## monoclinic HfO2, S substituting for O adjacent to W substituting for Hf, charge -1, spin 3/2, on the O site with 3 Hf at a mean 2.08 Å, about C1 symmetry, nucleus: W with 5 O at 2.02 to 2.20 Å and 1 S at 2.29 Å, part of the defect and with the most spin
HSE06 results
remark: transition-metal guests' couplings missed their lab check; much of the isotropic part may be the PAW potential's error; the PAW potential made test molecules' isotropic parts too large; the orbital term is left out, and may be large; the isotropic part lacks core polarization; in a test radical the isotropic part was over 25% off the all-electron value
isotropic component of the ¹⁸³W hyperfine interaction: -137 MHz